At the PBE+D3(BJ) level, AlAsS2Se2 (space group P-4) (remark: doubtful: the differences between the cells may be largely numerical noise or rounding) shows an electron effective mass m* of 0.73 m_e.